Calculated properties

[DFT (PBEsol)] Y3As4 in I-43d: average volume per atom = 21.9 Å^3/atom
[MACE-MPA-0 (machine-learned potential)] NiCu2Al4 in Cmmm: average volume per atom = 14.0 Å^3/atom
[EAM (force field)] L12 FePd3 in Pm-3m, at 5 GPa: average volume per atom = 13.7 Å^3/atom
[DFT-LDA] Nb3MoC4 in I4/mmm: average volume per atom = 10.8 Å^3/atom